{"compound": "SnHfSiO6", "space_group": "P2", "system": "-3% uniaxial strain along [010]", "method": "GGA-PBEsol", "me* [m_e]": 0.80}
{"compound": "ZnFeSSe", "space_group": "Cm, monoclinic", "system": "+2.4% biaxial strain in the (001) plane, other dimensions held", "method": "vdW-DF-cx", "computed band-gap energy [eV]": 0.00}